Calculated properties

r2SCAN+rVV10 gives NiCp2 adsorbed on bare RuAl(110) (non-dissociative adsorption, θ = 1.00 nm⁻²) (remark: partly dissociated, with a bond stretched by over 18%) a deformation energy of the surface of 0.77 eV, an adsorbate contribution to the deformation energy of 6.06 eV, an interaction energy of the strained adsorbate and surface in the distortion/interaction analysis of -9.99 eV and a nonlocal dispersion component of E_ads of -1.02 eV.
r2SCAN+rVV10//rev-vdW-DF2 predicts that the loss of the acac ligand from Al(acac)Cl2* yielding AlCl2* + acac* on the Al/Rh termination of RhAl(110) (acac: acetylacetonate) (remark: the same calculation in rev-vdW-DF2 missed its lab check; DFT didn't follow the whole path) has an intrinsic activation energy of the surface step, from the adsorbed reactant of 1.53 eV and a transition-state level on the energy profile, with the gas-phase reactant as zero of -0.44 eV.